Computed values

When Cd incorporated on the Ti sublattice (CdTi) in TiPd2 in No. 139 (20% Cd) is calculated with HSE06, the average DOS within approximately ±0.4 eV of the Fermi level is 0.495 states/eV per atom. We ran r²SCAN on neutral Nb on the Mo site (NbMo) (next to 8 W) in Nb2W4Mo3 in No. 164 (36-atom cell) and found that its average DOS within approximately ±0.4 eV of the Fermi level is 0.452 states/eV per atom. We ran PBEsol on Ag incorporated on the In sublattice (AgIn) (site 1 of 2) in PtPd12In3 in No. 123 (1 in 6) and found that its average DOS within approximately ±0.4 eV of the Fermi level is 1.003 states/eV per atom. When Hf3Co2Zn3 in No. 157 is calculated with LDA, the average DOS within approximately ±0.4 eV of the Fermi level is 0.677 states/eV per atom. When MgRh4Zn2In in No. 123 is calculated with r2SCAN+D3(BJ)-ATM, the average DOS within approximately ±0.4 eV of the Fermi level is 0.473 states/eV per atom. When CrWOs6 in No. 164 is calculated with PBEsol, the average DOS within approximately ±0.4 eV of the Fermi level is 0.794 states/eV per atom. We ran LDA on L12 Fe3Ga and found that its average DOS within approximately ±0.4 eV of the Fermi level is 0.834 states/eV per atom, its electron spin polarization in an energy window around E_F is -13.05 % and its maximum local spin moment is 2.215 Bohr magnetons. As measured, Fe3Ga (Fm-3m) has an ordered moment of 2.18 μB (for Fe, 298 K, site D). We ran SOGGA11 on a neutral N vacancy defect (VN) (next to 3 Sc and 3 Ti) in Sc3Ti5N8 in No. 166 (32-atom cell) and found that its average DOS within approximately ±0.4 eV of the Fermi level is 0.371 states/eV per atom. When a neutral O vacancy defect (VO) in CaLa2SnO in No. 123 (30-atom cell) is calculated with r²SCAN, the average DOS within approximately ±0.4 eV of the Fermi level is 0.735 states/eV per atom. We ran LDA on Ti4CSb2P in No. 164 and found that its average DOS within approximately ±0.4 eV of the Fermi level is 0.637 states/eV per atom. When a neutral Ni vacancy defect (VNi) in NiAg2Cu5 in No. 47 (32-atom cell) is calculated with LDA, the average DOS within approximately ±0.4 eV of the Fermi level is 0.413 states/eV per atom. When V substituting for Sb in famatinite Cu3SbS4 in I-42m (1 in 4) is calculated with PBEsol (remark: doubtful: the average over energy may be far from the value at the Fermi level itself, and can even change the other way), the average DOS within approximately ±0.4 eV of the Fermi level is 0.340 states/eV per atom.